DFT results

sinoite (Si2ON2), Cu replacing Si, with the pure elements as reservoirs; rev-vdW-DF2 with HSE06 band edges (remark: not checked against measurements); ΔH_f (E_F = E_VBM + E_g/2) 6.47 eV; equilibrium charge state for a mid-gap Fermi level -2 e
Nb2SnC MAX phase in P63/mmc, r2SCAN structure; hybrid DFT (HSE06); mean Fermi velocity v_F 8.10 ×10⁵ m/s
the Al adatom on Al-terminated D022 Al3V(001), ideal cut, lowest-energy termination; DFT (PBEsol) (remark: the same calculation in r2SCAN missed its lab check on pure metals' adatoms; this ideal face wouldn't be stable in equilibrium); activation energy for migration 0.79 eV
C54-TiSi2, P replacing Si; RPBE (remark: not checked against measurements); V_rel -1.6 Å³; strain derivative of the formation energy under tensile biaxial strain in the (001) plane 12 meV/%; strain derivative of the defect formation energy under uniaxial tension along [100] 6 meV/%
Mo(PF3)2 adsorbed on Mo/N-terminated β-Mo2N(001); optB88-vdW//rev-vdW-DF2 (remark: the same calculation in rev-vdW-DF2 missed its lab check; some starts fell apart, so it may be short-lived); E_form using solid Mo and HF, PH3 and H2 gases as references -4.82 eV
gaseous Sn(acac)2, name: bis(acetylacetonato)tin; ωB97X-D3(BJ); ZPE 6.157 eV
a Si dangling bond (backed by two Si and one O) near the interface of La-doped HfO2/SiO2 on Si(001), 0.5 Å into the Si from interface 1, the upper (001) face of Si against SiO2; DFT (r2SCAN) (remark: one site in one model; one charge is only metastable; the same calculation in HSE06 failed its lab check); (+1/0) charge transition level above the Si VBM -0.06 eV; (0/-1) charge transition level above the Si VBM 0.86 eV
the gas-phase reaction Lu(NEtMe)3 → LuH(NEtMe)2 + MeN=CHMe; ωB97M(2)//PBE0-D3(BJ) (remark: not checked against measurements); reaction enthalpy change, ΔH_rxn (298 K) 179.1 kJ mol⁻¹
bixbyite In2O3 in Ia-3, Ru migration by the interstitial mechanism, path: the lowest for long-range travel, charge +2; DFT (r2SCAN) (remark: a change of spin could lower the barrier; the supercell may bias an open shell's anisotropy; a doubtful electronic state; not checked against measurements); lowest principal value of the migration dipole tensor, P_saddle − ⟨P_ground⟩ with the ground state averaged over its orientations (positive when it dilates the lattice) 3.2 eV; intermediate principal value of the saddle-point elastic dipole tensor relative to the orientation-averaged ground state (positive = expansive) 12.2 eV; ΔP_max, largest principal elastic dipole of the transition state after subtracting the orientation-averaged ground-state dipole (positive for dilatation of the crystal) 14.8 eV
diamond cubic Si in Fd-3m, substitutional Li atom; DD-RSH-CAM; (+/0) thermodynamic transition level above the valence band edge 0.17 eV; (+/0) thermodynamic transition level below the conduction band edge 0.92 eV; (0/−) thermodynamic transition level above the valence band edge 0.62 eV; (0/−) thermodynamic transition level below the conduction band edge 0.47 eV [experiment: Si (Fd-3m): defect level below the conduction band = 0.033 eV (for Li, shallow donor); Si (diamond, Fd-3m): defect level below the conduction band = 0.033 eV (for Li, donor)]
tetragonal ZrO2 (P42/nmc) with cation sites 6.25% occupied by Mo and 3.12% vacant as charge compensation, stress-free, one quasi-random Zr29Mo2O64 cell; hybrid DFT (HSE06) (remark: not checked against measurements; the tetragonal cell is distorted, and is tetragonal only on average); average ion-clamped dielectric constant ε_∞ 4.73
otherwise H-passivated Si(001)-2×1 surface, reaction SiH2CH3* + H* → SiH2* + CH4(g) (elimination from an adsorbed fragment; the group's CH3 leaves with the other site's H) at the two atoms of one dimer (Ge-SiH2CH3 and Ge-H), 2.36 nm² cell; ωB97M-V//r2SCAN+rVV10 (remark: not checked against measurements; the path's product lies well above the lowest); barrier for the back reaction of the adsorbed products 0.96 eV
reaction Sc(Cp)* → Sc(cyclo[CCHCHCHCH])* + H* on Al/Sc-terminated Al3Sc(111); r2SCAN+rVV10//rev-vdW-DF2 (remark: this method puts whole depositions too far uphill); reaction energy at infinite separation of the adsorbed species 0.14 eV
the reactant complex of the gas-phase reaction HN(CH3)2 + Si(OH)(OSiH3)3 → H2O + Si(OSiH3)3(N(CH3)2), singlet; second reactant: a molecular model of a lone silanol; surface modeled: silica; ωB97X-D3(BJ); r(Si–N) for the bond made in the reaction 3.20 Å; Mayer bond order of the new Si–N bond made by the reaction 0.00
gas-phase reaction IrF3 + H2 → IrHF2 + HF; transition-state theory on ωB97M-V//PBE0-D3(BJ) (remark: not checked against measurements; oxidative addition wasn't searched); log10(k_obs/s⁻¹) under pseudo-first-order conditions, 100 Pa co-reactant, 200 °C 2.4; log10(k_obs/s⁻¹) under pseudo-first-order conditions, 100 Pa co-reactant, 300 °C 2.6; log10(k_obs/s⁻¹) under pseudo-first-order conditions, 100 Pa co-reactant, 400 °C 2.8
rock-salt MgO, As replacing Mg; r2SCAN with HSE06 band edges (remark: an unsure finite-size correction); 0–0 transition energy for electron capture starting from charge state +3 3.75 eV; relaxation energy for electron capture in charge state +3 2.05 eV; avg. phonon energy (e⁻ capture at q = +3) 73 meV; lower bound on the Huang–Rhys factor S for electron capture in charge state +3 28.2; classical barrier height E_b for radiationless electron capture at defect charge +3 0.35 eV; luminescence band width at room temperature for capture of an electron by the defect with charge +3 0.97 eV
2H-MoSe2 (P63/mmc) substitutionally doped with nitrogen to 6.7×10²⁰ cm⁻³ (2.08% of the selenium sites), bulk layered crystal, periodic array of neutral dopants, at the undoped r2SCAN+rVV10 lattice, no spin-orbit coupling; r2SCAN on r2SCAN+rVV10 geometries (remark: not checked against measurements; its carriers are neither clearly free nor bound; the valence band edge is ill-defined); shift of the lowest minority-spin VBM-derived level upon doping -0.394 eV; spectral weight of the lowest sublevel of the split VB edge for minority spin 31 %; shift of the second-lowest minority-spin VBM-derived level upon doping 0.245 eV; spectral weight of the second-lowest VBM-derived level (minority spin) 64 %
contact between the (111) face of face-centered cubic copper and the (11-20) face of Al3Ir in space group P63/mmc, listed from the bottom up, matched at 21:2 surface cells, strained by up to 2.6%, close-packed rows parallel; DFT (PBEsol) (remark: the same calculation in r2SCAN missed its lab check; an idealized interface); W_adh, Al3Ir on Cu 2.72 J m-2
wurtzite ZnO in P6_3mc, Si replacing Zn neighboring a Zn vacancy, charge +2, spin 1, about Cs symmetry; DD-PBE0 on HSE06 geometries; summed spin population Σρ(O) 1.95 electrons; summed spin population Σρ(Si) 0.00 electrons; summed spin population Σρ(Zn) 0.05 electrons
amorphous HfO2 between TiN(001) electrodes with 5.2 more O per nm², O atom (bonded to 1 Ti at 1.83 Å and 2 Hf at 2.07 to 2.10 Å; 2.8 Å from the defect's centre; 1.8 Å into the amorphous HfO2 from the electrode's outer plane) at interstitial O (1.8 Å into the amorphous HfO2 from the electrode's outer plane) in a stack; PBEsol ΔSCF on r2SCAN geometries (remark: atoms' shifts narrowly missed their lab check; one small model of the interface; the stack has a lower, rebuilt form; includes a wider rearrangement of the stack; atoms move off their sites); ΔE_B(O 1s) relative to the same atom in the defect-free system -0.21 eV; O 1s core-level shift in the initial-state approximation, with respect to the same atom in the absence of the defect -0.34 eV; core-hole screening contribution to the O 1s shift with respect to the same atom in the absence of the defect 0.13 eV
Y2O3(111) (bixbyite, Ia-3, fluorinated surface, 3.1 F/nm²), ligand transfer F* + SiCl2(CH3)2 → Cl* + SiFCl(CH3)2, which hands Cl to a top Y atom (originally bonded to 3 O and 3 F), 1.94 nm² cell; r2SCAN+rVV10; length of the newly formed Cl-Y bond in the product 2.78 Å
neutral Si–N hydrolysis of Si(NHSiH3)2F-NHSiH3 (Si3N4 cluster model) in water, 3 further explicit waters, in pure water, associative path; DLPNO-CCSD(T)/CBS//B3LYP-D4 plus ωB97M-V/SMD solvation (remark: this method missed its lab check; ωB97M-V's Si-N barriers are far below those from measured etch rates); ΔG‡ at 25 °C (maximum rise in G from the reactants or any prior minimum) 80.6 kJ mol⁻¹; decadic logarithm of the Eyring–Polanyi rate per bond in s⁻¹ at 25 °C in neat water -1.3
aqueous [FeCl2(H2O)4]⁺, octahedral, sextet; B3LYP-D4/C-PCM with no outer waters; Fe–Cl bond length 2.260 Å; shortest Fe–O(water) distance 2.112 Å; max. iron–water bond length r(Fe–O_w) 2.171 Å
amorphous phase of In-Ga-Zn-O with 1:3:2 cation stoichiometry, O atom (bonded to 2 Ga and 2 Zn; 2.69 Å from the defect) at interstitial H (charge +1; as a hydroxyl; nearest metals Zn at 2.5 Å, In at 2.5 Å, Ga at 2.5 Å, Zn at 2.6 Å and In at 2.7 Å); LAK on r2SCAN geometries (remark: such values missed their lab check; a learned potential made the glass); nuclear quadrupole coupling constant C_Q of ¹⁷O -1.73 MHz